1. Fe11Si (Cmmm, No. 65), (010)-oriented surface, 17.7-Å-thick slab: rMS-RPBEl average DOS within approximately ±0.2 eV of the Fermi level 0.918 states/eV per atom, electron spin polarization in an energy window around EF -7.78 %, highest spin moment of any atom 2.704 μB
2. Ni3AuZn2 (P4/mmm, No. 123): GGA-PBEsol average DOS within approximately ±0.2 eV of the Fermi level 0.427 states/eV per atom, VRH shear modulus G 49.00 GPa, E_VRH 134.8 GPa, c11 216.2 GPa, c12 151.0 GPa, c13 175.9 GPa
3. LaRhGa (P63/mmc, No. 194), (11-20)-oriented surface, 6.5-Å-thick slab: SOGGA (remark: doubtful: the cell's symmetry or starting geometry may have kept it from a lower structure) average DOS within approximately ±0.2 eV of the Fermi level 0.924 states/eV per atom
4. GdPt2In (P63/mmc), (10-10) surface, 3.9 Å film: HSE average DOS within approximately ±0.2 eV of the Fermi level 0.476 states/eV per atom, highest spin moment of any atom 7.102 μB